Simulation summary

At the optB86b-vdW on r2SCAN geometries level, nickel on the nitrogen site in TiAlN2 (space group #141) (alloy with an ordered atomic arrangement) (remark: not checked against measurements) shows a solution energy (against bulk Ni and N2) of 6.83 eV.

At the DFT-r2SCAN level, Zn at the Σ3 (112)[1-10] symmetric tilt grain boundary in fcc Cu (substituting for Cu, 6.39 solute atoms per nm²) shows a shortest Zn-Cu distance of 2.52 Å, a shortest Zn-Zn distance of 2.53 Å, a Bader charge of the Zn solute of 0.21 e and an expansion normal to the boundary, relative to the clean one of 0.13 Å.

According to ωB97M-V//ωB97X-D3(BJ), gaseous SiCl2(OSiMe3) (name: dichloro(trimethylsiloxo)silicon) has a Si 3p share of the orbital emptied by vertical ionization of 36 %, a Cl 3p share of the orbital emptied by vertical ionization of 27 %, a Si 3s share of the orbital emptied by vertical ionization of 26 %, a O 2p share of the orbital emptied by vertical ionization of 5 %, a share of the orbital emptied by vertical ionization that lies outside the free atoms' occupied shells of 5 % and a root-mean-square radius of the orbital emptied by vertical ionization of 1.8 Å.

At the PBEsol on HSE06 geometries level, phosphorus on the silicon site complexed with a missing carbon atom in 4H-silicon carbide (4H polytype, charge +2, spin 1/2, on the quasi-cubic site of C and the quasi-cubic site of Si, about C3v symmetry, nucleus: Si with 4 C at 1.88 to 1.89 Å, 4.43 Å from the atom with the most spin, mean of 3 alike) shows a net spin on the atom (in its Voronoi cell) of 0.002 electrons.

According to r2SCAN+rVV10, nonstoichiometric wurtzite-type Zn0.67Mg0.33O in which 4.17% of the oxygen positions are left empty and uncompensated (unstressed, disorder represented by a single Zn32Mg16O46 quasirandom cell) has a mean Born effective charge of Zn (perpendicular to c) of 1.95 e, a mean Born effective charge of Zn (along c) of 2.03 e, a mean Born effective charge of Mg (perpendicular to c) of 1.92 e, a mean Born effective charge of Mg (along c) of 1.97 e, a mean Born effective charge of O (perpendicular to c) of -2.03 e and a mean Born effective charge of O (along c) of -2.10 e.

According to rev-vdW-DF2, Rh(CH2CHCH2)(CH2CHCH) adsorbed on Si-terminated MnP-type RhSi(011) (axes b < a < c) (remark: this method missed its lab check; some starts fell apart, so it may be short-lived) has a formation energy (against Rh(s), CH4(g) and H2(g)) of 4.91 eV.

According to ωB97M-V/SMD//B3LYP-D4 with 12 explicit outer waters plus a DLPNO-CCSD(T) correction found without them, the aqueous equilibrium [TaF3(OH)2(H2O)] ⇌ [TaOF3(OH)(H2O)]⁻ + H⁺ (remark: the same calculation in ωB97M-V/SMD missed its lab check; the method's mean absolute error on like measurements is 1.9 log units) has a pKa at 25 °C of -3.0.

At the HSE06 + Boltzmann transport with a constant relaxation time level, Hf2Hg (space group I4/mmm) (r2SCAN structure) (remark: the same calculation in r2SCAN missed its lab check on Hall coefficients for a constant mean free path; the lattice has imaginary phonons at 295 K in one or more functionals; the mean Hall coefficient's sign depends on the scattering that is assumed) shows an ordinary weak-field Hall coefficient at 295 K (negative if electron-like) (field along a) of -2.07 ×10⁻¹⁰ m³/C, an ordinary weak-field Hall coefficient at 295 K (negative if electron-like) (field along c) of 0.733 ×10⁻¹⁰ m³/C and an ordinary weak-field Hall coefficient at 295 K (negative if electron-like) (averaged over directions) of -1.13 ×10⁻¹⁰ m³/C.